Simulation summary

r²SCAN gives RhScBa₃O₆ (R3̄c) a hole effective mass mh* in the (001) plane of 22 m_0 and a c-axis hole effective mass of 1.7 m_0.
r²SCAN predicts that Y4MgRh2Cu (P4/mmm) has a worst-axis ρ0λ of 13.9 ×10⁻¹⁶ Ω m².